Computed values

At the MACE-MPA-0 (machine-learned potential) level, As incorporated on the Mg sublattice in bridgmanite (MgSiO3) (1 in every 8 substituted) shows a substitution energy of 6.17 eV.